Simulation summary

Compound & Space group & Case & Theory & Remark & Result \\
\hline
MgO & Fm-3m, No. 225 & Ge substituting for Mg (Ge_Mg), spin-polarized, total moment 1 μB at charge state +1 and 0 μB at charge state 0 & HISS & one charge is never the lowest (negative U); such values missed their lab check & vertical emission energy if radiative (electron capture at charge +1) 1.65 eV; vertical photoionization energy (electron release from charge 0) 5.13 eV; vertical emission energy if radiative (hole capture at charge 0) 2.68 eV; vertical photoionization energy (hole release from charge +1) 6.16 eV \\
monoclinic HfO2 & - & hafnium–oxygen divacancy (V_Hf–V_O), 3-coordinate O site, mean O–Hf bond length 2.08 Å, spin-only moments 2 μB (charge +2) and 1 μB (charge +1) & HSE06 & such energies were too low in their lab check & vertical emission energy if radiative (electron capture at charge +2) 3.55 eV \\